Calculated properties

Task: estimate the harmonic transition-state theory on RPBE//rev-vdW-DF2 result for the surface reaction CH3CH2OH_ads → CH3CH2O_ads + H_ads on Mo(110) with 5.3 × 10¹⁴ cm⁻² of preadsorbed Br (in-plane cell area 1.12 nm²) (remark: the layer rearranges into a higher form than its reference, and a lower one may exist).
Answer: base-10 logarithm of the forward reaction rate constant in s⁻¹ at 200 °C 6.1, base-10 logarithm of the forward reaction rate constant in s⁻¹ at 300 °C 7.2, base-10 logarithm of the forward reaction rate constant in s⁻¹ at 400 °C 8.0 and log10(k_rev/s⁻¹) at 300 °C, per site at unit coverages 1.3

Q: What does harmonic transition-state theory on r2SCAN+rVV10//rev-vdW-DF2 give for dissociation of Cl from adsorbed SiClOC(CH3)(CHC(CH3)(O)), leaving SiOC(CH3)(CHC(CH3)(O))* with Cl* also adsorbed, on the Co/Si-terminated (100) facet of CoSi (remark: the same calculation in rev-vdW-DF2 missed its lab check on barriers; a lower path, on which other bonds change too, may exist; the slab's lower magnetic state isn't used)?
A: The base-10 logarithm of the forward reaction rate constant in s⁻¹ at 200 °C is 6.0, the base-10 logarithm of the forward reaction rate constant in s⁻¹ at 300 °C is 7.2, the base-10 logarithm of the forward reaction rate constant in s⁻¹ at 400 °C is 8.1 and the log10(k_rev/s⁻¹) at 300 °C, per site at unit coverages is 9.3.

Q: What does harmonic transition-state theory on rev-vdW-DF2 give for the reaction AlF* + H* → Al* + HF* on W(110) (remark: this method missed its lab check on barriers)?
A: The base-10 logarithm of the per-site forward rate constant in s⁻¹ at 200 °C and unit coverages is -13.5, the base-10 logarithm of the per-site forward rate constant in s⁻¹ at 300 °C and unit coverages is -8.6, the base-10 logarithm of the per-site forward rate constant in s⁻¹ at 400 °C and unit coverages is -5.2 and the log10(k_rev/s⁻¹) at 300 °C, per site at unit coverages is 12.0.

Q: What does harmonic transition-state theory on optB88-vdW//rev-vdW-DF2 give for the reaction Ru(C6H6)(chd)* → Ru(cyclo[CCHCHCHCHCH])(chd)* + H* on Ru(0001) precovered with 5.0 O per nm² (1.59 nm² cell, chd: 1,3-cyclohexadiene) (remark: the same calculation in rev-vdW-DF2 missed its lab check on clean surfaces' barriers; may be too fast, as any rise to the separated fragments isn't counted)?
A: The base-10 logarithm of the forward reaction rate constant in s⁻¹ at 200 °C is 8.2, the base-10 logarithm of the forward reaction rate constant in s⁻¹ at 300 °C is 9.1 and the base-10 logarithm of the forward reaction rate constant in s⁻¹ at 400 °C is 9.7.

Task: estimate the harmonic transition-state theory on r2SCAN+rVV10//rev-vdW-DF2 result for the reaction Ir(Me-amd)(CO)2* → Ir(Me-amd)(CO)* + CO* on Si-terminated IrSi(011) (axes b < a < c) (Me-amd: N,N'-dimethylacetamidinate) (remark: the same calculation in rev-vdW-DF2 missed its lab check on barriers).
Answer: base-10 logarithm of the forward reaction rate constant in s⁻¹ at 200 °C 5.1, base-10 logarithm of the forward reaction rate constant in s⁻¹ at 300 °C 6.6, base-10 logarithm of the forward reaction rate constant in s⁻¹ at 400 °C 7.7, log10(k_rev/s⁻¹) at 300 °C, per site at unit coverages 3.3 and log10 of the probability of reaction per surface impingement from the gas at 300 °C 0.0

Task: estimate the harmonic transition-state theory on RPBE//rev-vdW-DF2 result for the reaction SiH2OC(CH3)(CHC(CH3)(O))* → SiHOC(CH3)(CHC(CH3)(O))* + H* on Cu(111).
Answer: base-10 logarithm of the forward reaction rate constant in s⁻¹ at 200 °C 10.1, base-10 logarithm of the forward reaction rate constant in s⁻¹ at 300 °C 10.6, base-10 logarithm of the forward reaction rate constant in s⁻¹ at 400 °C 11.0 and log10(k_rev/s⁻¹) at 300 °C, per site at unit coverages 10.6

Q: What does harmonic transition-state theory on r2SCAN+rVV10//rev-vdW-DF2 give for H atom transfer from adsorbed CH2NH to the Si-terminated (112) surface of tetragonal MoSi2, leaving CHNH* (remark: the same calculation in rev-vdW-DF2 missed its lab check on barriers)?
A: The base-10 logarithm of the forward reaction rate constant in s⁻¹ at 200 °C is 0.8, the base-10 logarithm of the forward reaction rate constant in s⁻¹ at 300 °C is 2.9, the base-10 logarithm of the forward reaction rate constant in s⁻¹ at 400 °C is 4.5, the log10(k_rev/s⁻¹) at 300 °C, per site at unit coverages is 4.9 and the log10 of the probability of reaction per surface impingement from the gas at 300 °C is 0.0.

Task: estimate the harmonic transition-state theory on rev-vdW-DF2 result for PH3(a) → PH2(a) + H(a) on IrAl(110)-Al/Ir (remark: this method missed its lab check on barriers).
Answer: base-10 logarithm of the forward reaction rate constant in s⁻¹ at 200 °C 8.9, base-10 logarithm of the forward reaction rate constant in s⁻¹ at 300 °C 9.4, base-10 logarithm of the forward reaction rate constant in s⁻¹ at 400 °C 9.8, log10(k_rev/s⁻¹) at 300 °C, per site at unit coverages 2.3 and log10 of the probability of reaction per surface impingement from the gas at 300 °C 0.0

Task: estimate the harmonic transition-state theory on optB88-vdW//rev-vdW-DF2 result for cleavage of chlorine from surface-bound Al(C2H5)3Cl, with Al(C2H5)3 and Cl both staying adsorbed, on Al3Ta(110) terminated by aluminum (remark: the same calculation in rev-vdW-DF2 missed its lab check on barriers; the barrier may be too low, as DFT didn't follow the whole path).
Answer: base-10 logarithm of the forward reaction rate constant in s⁻¹ at 200 °C 8.2, base-10 logarithm of the forward reaction rate constant in s⁻¹ at 300 °C 9.1, base-10 logarithm of the forward reaction rate constant in s⁻¹ at 400 °C 9.8 and log10(k_rev/s⁻¹) at 300 °C, per site at unit coverages 9.2

Task: estimate the harmonic transition-state theory on rev-vdW-DF2 result for Co(PF3)* → Co* + PF3* on the Si-terminated (111) surface of CoSi2 (remark: this method missed its lab check on barriers; the barrier may be too low, as DFT didn't follow the whole path).
Answer: base-10 logarithm of the forward reaction rate constant in s⁻¹ at 200 °C -5.0, base-10 logarithm of the forward reaction rate constant in s⁻¹ at 300 °C -1.8, base-10 logarithm of the forward reaction rate constant in s⁻¹ at 400 °C 0.4 and log10(k_rev/s⁻¹) at 300 °C, per site at unit coverages 3.3

Q: What does harmonic transition-state theory on rev-vdW-DF2 give for the reaction Al(acac)(CH3)2* → Al(acac)(CH3)* + CH3* on Al/Sc-terminated Al3Sc(111) (acac: acetylacetonate) (remark: this method missed its lab check on barriers)?
A: The base-10 logarithm of the forward reaction rate constant in s⁻¹ at 200 °C is 4.2, the base-10 logarithm of the forward reaction rate constant in s⁻¹ at 300 °C is 5.9, the base-10 logarithm of the forward reaction rate constant in s⁻¹ at 400 °C is 7.1, the log10(k_rev/s⁻¹) at 300 °C, per site at unit coverages is 5.2 and the log10 of the probability of reaction per surface impingement from the gas at 300 °C is -1.0.

Q: What does harmonic transition-state theory on r2SCAN+rVV10//rev-vdW-DF2 give for Mo(NH2)Br3_ads → MoBr3_ads + NH2_ads on Mo2N(001) (β phase, Mo/N surface termination) (remark: the same calculation in rev-vdW-DF2 missed its lab check on barriers; may include the slab's own magnetism; a reactant or product has no intact minimum; further bonds break past the saddle)?
A: The base-10 logarithm of the forward reaction rate constant in s⁻¹ at 200 °C is -0.9, the base-10 logarithm of the forward reaction rate constant in s⁻¹ at 300 °C is 1.5 and the base-10 logarithm of the forward reaction rate constant in s⁻¹ at 400 °C is 3.2.

Task: estimate the harmonic transition-state theory on r2SCAN+rVV10//rev-vdW-DF2 result for the reaction Ni(acac)2* → Ni(acac)* + acac* on Al/Ni-terminated NiAl(110) precovered with 2.4 CH3 per nm² (1.64 nm² cell, acac: acetylacetonate) (remark: the same calculation in rev-vdW-DF2 missed its lab check on clean surfaces' barriers; only an estimate, as no saddle converged; may be too fast, as any rise to the separated fragments isn't counted).
Answer: base-10 logarithm of the forward reaction rate constant in s⁻¹ at 200 °C 4.3, base-10 logarithm of the forward reaction rate constant in s⁻¹ at 300 °C 5.7 and base-10 logarithm of the forward reaction rate constant in s⁻¹ at 400 °C 6.7

Q: What does harmonic transition-state theory on RPBE//rev-vdW-DF2 give for the reaction CH3C(CH2)CH2* → tmm* + H* on Al-terminated RuAl(100) (tmm: trimethylenemethane)?
A: The base-10 logarithm of the forward reaction rate constant in s⁻¹ at 200 °C is 2.4, the base-10 logarithm of the forward reaction rate constant in s⁻¹ at 300 °C is 4.1, the base-10 logarithm of the forward reaction rate constant in s⁻¹ at 400 °C is 5.4 and the log10(k_rev/s⁻¹) at 300 °C, per site at unit coverages is 3.5.

Q: What does harmonic transition-state theory on rev-vdW-DF2 give for F atom transfer from adsorbed SiFCH3 to the Si-terminated (112) surface of tetragonal WSi2, leaving SiCH3* (remark: this method missed its lab check on barriers; the surface itself rearranges)?
A: The base-10 logarithm of the forward reaction rate constant in s⁻¹ at 200 °C is 5.5, the base-10 logarithm of the forward reaction rate constant in s⁻¹ at 300 °C is 6.7 and the base-10 logarithm of the forward reaction rate constant in s⁻¹ at 400 °C is 7.6.

Q: What does harmonic transition-state theory on r2SCAN+rVV10//rev-vdW-DF2 give for the reaction H2O* + Cl* → HCl* + OH* on Al-terminated θ-CuAl2(001) (remark: the same calculation in rev-vdW-DF2 missed its lab check on barriers; a lower minimum lies just before the saddle)?
A: The base-10 logarithm of the per-site forward rate constant in s⁻¹ at 200 °C and unit coverages is 8.3, the base-10 logarithm of the per-site forward rate constant in s⁻¹ at 300 °C and unit coverages is 8.9 and the base-10 logarithm of the per-site forward rate constant in s⁻¹ at 400 °C and unit coverages is 9.3.

Q: What does harmonic transition-state theory on r2SCAN+rVV10//rev-vdW-DF2 give for the H-transfer step from adsorbed CH3NCH2 to the Ir(111) surface, CH3NCH2* → CH3NCH* + H* (remark: the same calculation in rev-vdW-DF2 missed its lab check on barriers)?
A: The base-10 logarithm of the forward reaction rate constant in s⁻¹ at 200 °C is 7.0, the base-10 logarithm of the forward reaction rate constant in s⁻¹ at 300 °C is 8.2, the base-10 logarithm of the forward reaction rate constant in s⁻¹ at 400 °C is 9.1, the log10(k_rev/s⁻¹) at 300 °C, per site at unit coverages is 3.6 and the log10 of the probability of reaction per surface impingement from the gas at 300 °C is 0.0.

Q: What does harmonic transition-state theory on r2SCAN+rVV10//rev-vdW-DF2 give for the reaction CH3CNC(CH3)NC(CH2)CH2(a) → CH2C(CH2)NC(CH3)NCCH2(a) + H(a) on δ-Ni2Si(100), Ni termination, b < a < c axis convention (remark: the same calculation in rev-vdW-DF2 missed its lab check on barriers)?
A: The base-10 logarithm of the forward reaction rate constant in s⁻¹ at 200 °C is 6.1, the base-10 logarithm of the forward reaction rate constant in s⁻¹ at 300 °C is 7.1, the base-10 logarithm of the forward reaction rate constant in s⁻¹ at 400 °C is 7.9 and the log10(k_rev/s⁻¹) at 300 °C, per site at unit coverages is 7.4.

Q: What does harmonic transition-state theory on rev-vdW-DF2 give for the reaction cyclo[CH(SiH3)CHCHCHCH]* → cyclo[CH(SiH2)CHCHCHCH]* + H* on Si-terminated TiSi(210) (axes b < c < a) (remark: this method missed its lab check on barriers)?
A: The base-10 logarithm of the forward reaction rate constant in s⁻¹ at 200 °C is 12.2, the base-10 logarithm of the forward reaction rate constant in s⁻¹ at 300 °C is 12.3, the base-10 logarithm of the forward reaction rate constant in s⁻¹ at 400 °C is 12.5, the log10(k_rev/s⁻¹) at 300 °C, per site at unit coverages is 11.6 and the log10 of the probability of reaction per surface impingement from the gas at 300 °C is 0.0.

Task: estimate the harmonic transition-state theory on r2SCAN+rVV10//rev-vdW-DF2 result for the elementary step SiCl3N(C(CH3)(NCH3))(CH3)* → SiCl3* + Me-amd* on NiSi(111) with mixed Ni/Si termination (Me-amd: N,N'-dimethylacetamidinate) (remark: the same calculation in rev-vdW-DF2 missed its lab check on barriers; a lower, chelated state may have been missed; only an estimate, as no saddle converged).
Answer: base-10 logarithm of the forward reaction rate constant in s⁻¹ at 200 °C 5.1, base-10 logarithm of the forward reaction rate constant in s⁻¹ at 300 °C 6.6 and base-10 logarithm of the forward reaction rate constant in s⁻¹ at 400 °C 7.7

Task: estimate the harmonic transition-state theory on RPBE//rev-vdW-DF2 result for SiHCH3* → CH3* + SiH* on Si-terminated C54-TiSi2(111).
Answer: base-10 logarithm of the forward reaction rate constant in s⁻¹ at 200 °C -4.0, base-10 logarithm of the forward reaction rate constant in s⁻¹ at 300 °C -1.2, base-10 logarithm of the forward reaction rate constant in s⁻¹ at 400 °C 0.7 and log10(k_rev/s⁻¹) at 300 °C, per site at unit coverages 3.8

Q: What does harmonic transition-state theory on optB88-vdW//rev-vdW-DF2 give for the surface reaction CH3OH_ads → CH2OH_ads + H_ads on Rh(111) with 6.0 × 10¹⁴ cm⁻² of preadsorbed Cl (in-plane cell area 1.01 nm²) (remark: the same calculation in rev-vdW-DF2 missed its lab check on clean surfaces' barriers)?
A: The base-10 logarithm of the forward reaction rate constant in s⁻¹ at 200 °C is 4.2, the base-10 logarithm of the forward reaction rate constant in s⁻¹ at 300 °C is 5.6, the base-10 logarithm of the forward reaction rate constant in s⁻¹ at 400 °C is 6.6 and the log10(k_rev/s⁻¹) at 300 °C, per site at unit coverages is 7.9.

Task: estimate the harmonic transition-state theory on optB88-vdW//rev-vdW-DF2 result for the elementary step Al(CH3)2ClF* + * → Al(CH3)ClF* + CH3* on Al-terminated Al3Ti(110) (remark: the same calculation in rev-vdW-DF2 missed its lab check on barriers).
Answer: base-10 logarithm of the forward reaction rate constant in s⁻¹ at 200 °C 1.5, base-10 logarithm of the forward reaction rate constant in s⁻¹ at 300 °C 3.3, base-10 logarithm of the forward reaction rate constant in s⁻¹ at 400 °C 4.5 and log10(k_rev/s⁻¹) at 300 °C, per site at unit coverages 3.0

Q: What does harmonic transition-state theory on rev-vdW-DF2 give for CHCCHCHC* dissociation into CHCHC* + CHC* on the nitrogen-terminated (10-11) surface of ε-TaN (remark: this method missed its lab check on barriers; the barrier may be far too high, as the path may not begin at the reactant's lowest pose)?
A: The base-10 logarithm of the forward reaction rate constant in s⁻¹ at 200 °C is -0.1, the base-10 logarithm of the forward reaction rate constant in s⁻¹ at 300 °C is 2.1, the base-10 logarithm of the forward reaction rate constant in s⁻¹ at 400 °C is 3.7 and the log10(k_rev/s⁻¹) at 300 °C, per site at unit coverages is 0.2.